Compound & System & Method & Remark & C_Q(¹¹⁵In) [MHz] \\
\hline
amorphous InGaO_x (In/Ga = 1/5) & In atom (bonded to 6 O at 2.10 to 2.36 Å), defect-free, melt-quenched sample 5 & HSE06 on r2SCAN geometries & such values missed their lab check, which had only other elements; a learned potential made the glass & 191 \\
amorphous In-Ga-Zn oxide (In:Ga:Zn = 10:1:1) & In atom (bonded to 5 O; 3.51 Å from the defect) at an O vacancy with one H 2.7 Å away (charge -1; as H on metal; the missing O was bonded to 3 In; the metals nearest to the vacant site are Ga at 1.6 Å, In at 2.1 Å, In at 2.1 Å, In at 2.2 Å and In at 3.9 Å) & LAK on r2SCAN geometries & such values missed their lab check, which had only other elements; a learned potential made the glass; it may ionize in a larger cell; metals trap two of the electrons, and in HSE06 such forms are almost never as stable as charge +1 & 184 \\